Calculated properties

| Compound | Space group | Case | Method | Electron work function [eV] |
|---|---|---|---|---|
| Ni3Sn | P63/mmc | (0001) surface, 8.4 Å film | DFT-PBEsol | 4.85 |
| TaW3 (010) | Cmmm, orthorhombic | thickness t = 6.8 Å | vdW-DF-C09 | 4.70 |
| TiVSi4 (110) | F222, orthorhombic | thickness t = 4.1 Å | DFT-PBE | 3.95 |
| zirconium monogermanide (001) | Fm-3m, cubic | thickness t = 5.4 Å | DFT-PBE | 4.30 |